Calculated properties

Calculations on gallium-site osmium in gallium(III) nitride (GaN) (charge +2, spin 1/2, about Cs symmetry, nucleus: Ga with 4 N at 1.93 to 2.03 Å, 3.27 Å from the atom with the most spin, mean of 2 alike) with HSE06 yield a nuclear quadrupole coupling constant (NQCC) of gallium-69 of 24.8 MHz, a nuclear quadrupole coupling asymmetry η of 0.05, a spin-up minus spin-down electron count in the atom's Voronoi cell of 0.007 electrons, an atomic s spin population ρs (PAW sphere) of 0.001 electrons, a l = 1 component of the spin population in the atom's PAW sphere of 0.006 electrons and a d-orbital spin population in the atom's PAW sphere of 0.002 electrons.